Computed values

[GGA-PBEsol] monoclinic Al6Zr3HfSc2 in C2, No. 5 (remark: doubtful: it relaxed to a cell whose proportions differ from the given one's by over 8%): atomic volume = 18.7 A^3/atom
[EAM (force field)] tetragonal Au2Pt7Cu5W2 in I-42m, No. 121: bulk modulus = 213 GPa